Computed values

Calculations on substitutional aluminum on the silicon site in a-N18.18O45.45Si36.36 (site-averaged) with HSE (remark: this method failed its lab check in oxides; a learned potential made the glass; HSE06 spreads holes too much in silica) yield a (-1/0) charge transition level above the VBM of 0.92 eV and a (-1/0) charge transition level below the CBM of 4.53 eV.
Calculations on a-Se60Ge23Ga17 with r²SCAN+rVV10 (remark: a learned potential made the glass) yield a high-frequency dielectric constant ε∞ of 7.39 and a static dielectric constant κ of 12.9.
Calculations on a-B2O3-SiO2-Al2O3 (molar ratio 60.3:27.6:12.1) with r²SCAN+rVV10 (remark: a learned potential made the glass; the cells have voids; this method failed its lab check; its conductivities tend to be low) yield an Allen–Feldman thermal conductivity κAF at 300 K of 0.665 W/(m·K) and a thermal diffusivity (300 K) of 0.391 mm²/s.
Calculations on a-As49S32Ge19 with r²SCAN+rVV10 (remark: a learned potential made the glass; this method failed its lab check; its conductivities tend to be low) yield an Allen-Feldman thermal conductivity at 100 K of 0.153 W/(m·K), an Allen-Feldman thermal conductivity at 150 K of 0.166 W/(m·K), an Allen-Feldman thermal conductivity at 200 K of 0.172 W/(m·K), an Allen-Feldman thermal conductivity at 250 K of 0.176 W/(m·K), an Allen-Feldman thermal conductivity at 400 K of 0.180 W/(m·K) and an Allen-Feldman thermal conductivity at 500 K of 0.181 W/(m·K).
Calculations on a-Al2O3-Nb2O5 (molar ratio 61:39) with r²SCAN+rVV10 (remark: a learned potential made the glass) yield a mass per unit volume of 3.935 g/cm³, a modulus of elasticity in tension of 125.379 GPa, a cation coordination number (mean) of 5.078, an average bond length d_avg of 1.888 Å and an energy of formation ΔEf of -3.048 eV/atom.
With r²SCAN+rVV10, we obtain for a-Si0.67B0.33O0.96N0.59 (remark: a learned potential made the glass) a mean Born effective charge of boron of 2.13 e, a mean Born effective charge of nitrogen of -2.06 e, a mean Born effective charge of oxygen of -1.75 e and a mean Born effective charge of silicon of 3.25 e.
Calculations on amorphous Ge15As10Te46Se29 with r²SCAN+rVV10 (remark: a learned potential made the glass) yield a static dielectric constant κ of 18.8.
Calculations on a-Si0.82La0.13Al0.05O1.41N0.33 with HSE (remark: a learned potential made the glass) yield a computed energy gap including band tails of 4.808 eV.